DFT (LDA) predicts that a neutral fluorine vacancy in F6K2Ru in P-3m1, #164 (27-atom supercell) has an electronic density of states near the Fermi level (within about 0.4 eV) of 0.479 states/eV per atom, a spin polarization ratio near the Fermi energy of -92.94 %, a net spin magnetic moment per cell of 6.995 μ_B and a maximum spin magnetic moment on a single atom of 2.393 μ_B.